Computed values

Within r²SCAN+rVV10, SnCl4 adsorbed on H-terminated Si(111), with one H on each top Si atom (molecular adsorption, coverage 0.87 nm⁻²) is found to have a shortest non-bonded adsorbate Sn to surface H distance of 2.98 Å and a largest adsorption-induced change in Sn-Cl bond length of 0.003 Å.